Calculated properties

Within HSE06 ΔSCF on r²SCAN+rVV10 geometries, a surface Al atom (bonded to 3 N and F; 1.8 Å below the adsorbate-free surface's top heavy atom; one of 2 alike) beside reacted HBr (split into Br (on Al) and H (on F)) on F/AlN(0001) at θ = 0.75 F per surface Al (coverage 1.00 × 10¹⁴ cm⁻²) (remark: its lab check passed, but had no case like this; the slab has an unscreened polarization field; the slab's own field lowers the top's lines by roughly 0.55 eV against the substrate's; other products may be lower) is found to have a XPS chemical shift of Al 2p3/2 from the substrate component of 0.99 eV.